We ran HSE06 on a vacant O site near the boundary between a nitrided SiO2 film and the polar faces of the 4H polytype of SiC (0.6 Å into the amorphous SiO2 from interface 2, the C face, (000-1), of 4H-SiC against nitrided SiO2, total charge +1, reaction: among the atoms of Si-H-C, a step that breaks C-H and forms C-Si and O-H) (remark: one path at one site in one model; a more direct path may be much lower; the products have a lower arrangement; not checked against measurements) and found that its reverse activation energy is 1.92 eV.

When the Cl-O pair (both atoms off-center substitutionals on Ir sites) in Ir (iridium) (space group Fm-3m) (supercell of 108 sites, Cl and O 4.36 Å apart on sites 4.72 Å apart, no host atom adjacent to both, 3 Ir around Cl, 3 Ir around O) is calculated with RPBE on rescaled r²SCAN geometries (remark: the same calculation in r2SCAN missed its lab check on indium's pairs in Cu and Ag; may include binding to the vacancies beside the guests; the interaction reaches far, so further shells and periodic images may matter), the Eb (positive if bound) is 0.133 eV.

We ran r²SCAN on V at the (10-12)[1-210] symmetric tilt grain boundary in hcp Ru (one solute atom per 0.69 nm²) (remark: only its sign was checked against measurements) and found that its Rice-Wang ΔW_sep per solute, most favorable free-surface site on either side of the fracture (< 0 embrittling) is -0.07 eV and its segregation-induced change in ideal work of fracture per unit area, solute at its most stable site on either fracture surface is -0.02 J m⁻².

When O-deficient orthorhombic Pca2_1 Hf0.5Zr0.5O2 with uncompensated vacancies on 3.12% of the O sites ((001) film, -2% epitaxial strain, one Hf16Zr16O62 SQS supercell) is calculated with LDA (remark: not checked against measurements), the cell length a is 5.091 Å, the b-axis lattice parameter is 4.898 Å and the c lattice parameter is 5.070 Å.

When the gas-phase dissociation BMe3(thf)⁺ → BMe3 + THF⁺ (thf: tetrahydrofuran) is calculated with ωB97M-V//ωB97X-D3(BJ) (remark: not checked against measurements), the reaction energy for dissociation at 0 K is 1.56 eV.

When gaseous TaCl5 (name: tantalum pentachloride) is calculated with binary-encounter-Bethe (BEB) theory on G0W0 levels//ωB97X-D3(BJ) (remark: not checked against measurements), the total electron ionization cross section at 100 eV is 20.1 Å², the total electron ionization cross section at 200 eV is 15.5 Å², the total electron ionization cross section at 500 eV is 8.92 Å² and the total electron ionization cross section at 1000 eV is 5.35 Å².

We ran r²SCAN on Li_i in luzonite-type Ga0.75Al0.25As (chemically ordered alloy) and found that its QTAIM charge of the Li atom with the defect in the +1 charge state is 0.87 e.

When oxygen vacancy with incorporated fluorine near the interface between amorphous HfO2 and the amorphous InGa3Zn2O8 beneath it (0.7 Å deep in a-InGa3Zn2O8, measured from interface 2) is calculated with HSE06 (remark: one site in one model; a lower structure may be missing; not checked against measurements), the Eb (positive if bound) vs. interstitial F 5.4 Å into amorphous InGa3Zn2O8, EF at the valence band maximum of amorphous InGa3Zn2O8 is 1.76 eV and the E_bind (> 0 if bound) relative to interstitial F 5.4 Å into amorphous InGa3Zn2O8, EF at mid-gap (a-InGa3Zn2O8) is 1.76 eV.